Computed values

compound & space group & method & remark & enthalpy of mixing ΔH$_{mix}$ from the P42/mnm end members ZrFe$_{4}$Si$_{2}$ and ZrFe$_{4}$Ge$_{2}$ [meV per atom] \\
\hline
ordered ZrFe$_{4}$Si$_{1.5}$Ge$_{0.5}$ & Amm2, orthorhombic & rMS-RPBEl & doubtful: it includes the strain energy of another functional's geometry & -0.459 \\